crystal  case  method  remark  binding energy of occupied level 13 (counted from the highest, with levels of like energy grouped) [eV]  binding energy of occupied level 14 (counted from the highest, with levels of like energy grouped) [eV]  binding energy of occupied level 15 (counted from the highest, with levels of like energy grouped) [eV]  binding energy of occupied level 16 (counted from the highest, with levels of like energy grouped) [eV]  binding energy of occupied level 17 (counted from the highest, with levels of like energy grouped) [eV]  binding energy of occupied level 18 (counted from the highest, with levels of like energy grouped) [eV]
gaseous NiOF  name: fluorooxonickel  G0W0@ωB97X-D3(BJ)//ωB97X-D3(BJ)  not checked against measurements  14.4  15.7  16.4  17.2  28.5  31.0